Computed values

compound	symmetry	functional	volume [Å³ per atom]
Al5 Fe2 Ge3	R-3m	DFT-r2SCAN	17.0
Co3 In1	P4/nmm	DFT-r2SCAN	14.5